Calculated properties

pyrophanite (manganese titanate), at 600 K by r2SCAN+U => phonon frequency below which 50% of the heat is carried for a grain size of 100 nm 96 cm⁻¹, phonon frequency below which 90% of the heat is carried for a grain size of 100 nm 285 cm⁻¹